{"formula": "NiSi", "sg": "Pnma", "case": "MnP-type structure, axes b < a < c, in hydrostatic tension", "xc": "r2SCAN meta-GGA", "remark": "past the first instability in r2SCAN", "d(Ni–Ni) of the most stretched bond at a mean linear strain of 8% [angstrom]": 3.123, "d(Ni–Ni) of the most stretched bond at a mean linear strain of 10% [angstrom]": 3.299, "d(Ni–Ni) of the most stretched bond at a mean linear strain of 12% [angstrom]": 3.860}